Calculated properties

PBEsol+DMFT gives molybdenum at the zinc position (Mo$_{Zn}$) in NTi$_2$Zn MAX phase (site fraction 1/8) a maximum dynamically screened moment of a d shell in the paramagnetic state of 0.203 Bohr magnetons and a largest instantaneous d-shell magnetic moment of 1.806 Bohr magnetons.
SCAN gives the chalcopyrite AgInSe$_2$ (110) surface [No. 122] (slab thickness = 6.4 Å) an E$_{vac}$ − E$_{CBM}$ of 4.21 eV.
r2SCAN predicts that zirconium at the platinum position (Zr$_{Pt}$) in Cu3Au-type Pt$_3$Ti (3.7% Zr-doped) has a DOS within ~0.4 eV of E$_F$ of 0.586 states/eV per atom.
HSE06 predicts that the (100) surface plane of V$_5$Ga$_3$ intermetallic [No. 119] (slab thickness = 7.3 Å) (remark: doubtful: it includes the strain energy of another functional's geometry) has a specific surface energy of 2.41 J/m².